r²SCAN predicts that Ba$_3$Sr$_3$As$_2$PBr$_3$ (space group #8) (+3.6% biaxial strain in the (010) plane, other dimensions held) (remark: without LO-TO splitting) has a top optical phonon of 208 cm⁻¹.

PET-OMAD-S (machine-learned potential) predicts that cotunnite-type PbBr$_2$ has a shear modulus (Hill average) of 5.87 GPa, a Young's modulus (Hill average) of 16.04 GPa, a Poisson's ratio (Hill average) of 0.366, a longitudinal speed of sound in a polycrystal of 2.022 km/s, a transverse speed of sound in a polycrystal of 0.931 km/s and an elastic Debye temperature of 100.5 K.

In experiments on NbO (NaCl type with ordered vacancies, Pm-3m), the formation enthalpy is -419.66 kJ/mol (single crystal, 298.15 K, emf equilibria). MACE-MPA-0 (machine-learned potential) gives NbO (space group #187) an energy of formation of -1.64 eV per atom.

TPSS predicts that TaTiN (space group #129) has a volume of 12.6 Å³ per atom.

PET-OMAD-S (machine-learned potential) gives BaCaAlAu$_2$ (space group #119) a lowest optical phonon at the zone centre (negative if imaginary) of 42.79 cm⁻¹.

HSE predicts that V3Mo3Ni2 (space group R32) (remark: doubtful: the cell isn't fully relaxed) has a density of states within about 0.4 eV of the Fermi level of 0.583 states/eV per atom, a spin polarisation near the Fermi level of 11.37 %, a highest zone-centre vibration of the computed cell of 289.0 cm⁻¹, a largest spin moment on one atom of 1.091 μB and an energy of mixing from V3Ni and Mo3Ni in the Pm-3n structure of -57.88 meV/atom.

PBEsol+DMFT predicts that Ba2CuO3 (space group Immm) (-1% uniaxial strain along [001]) has a largest lasting moment of a d shell in the paramagnet of 0.052 μB, a largest instantaneous moment of a d shell of 0.689 μB and a mass enhancement of the quasiparticles of 1.194.

r²SCAN predicts that ordered Ba$_2$LaAl$_{0.5}$In$_{0.5}$O (space group #139) has a computed band gap of 0.00 eV.

SG4 gives Hf$_2$TiSe$_4$Te$_2$ (space group #156) (+6.75% shear strain between [11-20] and [0001]) a density of states within about 0.2 eV of the Fermi level of 0.260 states/eV per atom.

r2SCAN+D3(BJ) predicts that Sn2TiS2Se4 (space group P-3m1) (-1.5% biaxial strain in the (0001) plane) has an energy relative to the unstrained cell of 5.178 meV/atom and a mean in-plane stress, positive in tension of -2.373 GPa.

PET-OMat-S (machine-learned potential) gives TiRu6Rh (space group Fm-3m) a volume of 14.0 Å³ per atom.

PBEsol+DMFT predicts that TiPt$_2$S$_2$Se$_4$ (space group #156) has a largest lasting moment of a d shell in the paramagnet of 0.048 μB and a largest instantaneous moment of a d shell of 1.443 μB.

LDA gives BeO$_2$ (space group #205) a volume of 6.3 Å³ per atom.

BEEF-vdW predicts that Ta$_2$Ge (space group #139) has a volume of 17.3 Å³ per atom.

r²SCAN predicts that Mo$_5$Al (space group #10) has a lattice constant a of 4.398 Å, a lattice constant b of 3.192 Å, a lattice constant c of 6.947 Å, a density of 9.090 g/cm³, a mean distance to the nearest neighbour of 2.695 Å and a mean distance from Al to its 14 nearest neighbours of 2.896 Å.

AM05 predicts that LaRh$_2$SiAs (space group #107) has a density of states within about 0.2 eV of the Fermi level of 0.557 states/eV per atom.